Computed values

adsorbate-free Mo(110), surface Mo atom (bonded to 10 Mo, and to C of the adsorbate; level with the adsorbate-free surface's top heavy atom; one of 6 alike) beside reacted InMe3 (split into CH3In (on Mo) and 2 × CH3 (on Mo)), adsorbed at an areal density of 0.89/nm²; r2SCAN on r2SCAN+rVV10 geometries (remark: other products may be lower); Bader charge of Mo (ground state): 0.11 e; Bader charge of Mo (with the core hole, counting its charge): -0.32 e; range of the initial-state Mo 3d5/2 shifts over the like atoms (highest less lowest): 0.08 eV